Calculated properties

clean (0001) surface of ruthenium, surface Ru atom (bonded to H and 9 Ru, and to B of the adsorbate; level with the adsorbate-free surface's top heavy atom; one of 3 alike) beside intact adsorbed BH3, adsorption density 0.99 nm⁻² by r2SCAN+rVV10 -> d(Ru–H) 1.83 Å, min. Ru-Ru bond distance 2.60 Å, longest Ru–Ru bond length 2.81 Å, length of the Ru-B bond to the adsorbed species 2.13 Å
clean RuAl(110), surface Ru atom (bonded to H, 6 Al and 4 Ru; level with the adsorbate-free surface's top heavy atom; one of 2 alike) beside intact adsorbed Al(NMe2)3, adsorption density 1.00 nm⁻² by r2SCAN+rVV10 -> d(Ru–H) 2.01 Å, min. Ru-Al bond distance 2.54 Å, longest Ru-Al bond distance 2.60 Å, min. Ru-Ru bond distance 2.97 Å, longest Ru–Ru bond length 3.02 Å